DFT results

Task: estimate the DFT-HSE06 result for a Cl-on-S substitution (site 2 of 3) in triclinic Mg₂Pb₄S₃Se₃ (P1) (1-in-6 replacement) (remark: doubtful: it includes the strain energy of another functional's geometry).
Answer: substitution energy 0.20 eV

Q: What does DFT-HSE06 give for a Li-on-Ag substitution in cubic Nb₆PtAg (Pm3̄) (1-in-4 replacement)?
A: The substitution energy is 0.29 eV.

Q: What does r²SCAN+rVV10 give for an As-on-Se substitution (site 1 of 2) in orthorhombic CdSe (cadmium selenide) (Pmmn) (1-in-12 replacement)?
A: The substitution energy is 2.14 eV.

Task: estimate the DFT-PBEsol result for a Hf-on-Sr substitution (16-fold site) in monoclinic Sr₃Ag₁₁ (C2/m) (1-in-6 replacement).
Answer: substitution energy 1.96 eV

Q: What does DFT-r2SCAN give for a Fe-on-In substitution in trigonal InSiTe₃ (P3̄1m) (1-in-6 replacement) (remark: doubtful: it includes the strain energy of another functional's geometry)?
A: The substitution energy is 1.42 eV.

Task: estimate the DFT-PBEsol result for a Zn-on-Ge substitution (9-fold site) in hexagonal BaPd₆Ge₄ (P6̄m2) (1-in-12 replacement).
Answer: substitution energy 0.22 eV

Task: estimate the DFT-PBEsol result for a Cu-on-Pd substitution (site 2 of 4) in tetragonal Pd₉AgSn₂ (P4/mmm) (1-in-18 replacement).
Answer: substitution energy 0.22 eV

Q: What does rVV10 give for Br substituting for I (site 2 of 3) in ZrI2Cl (Amm2) (1 in 16)?
A: The substitution energy is -0.42 eV.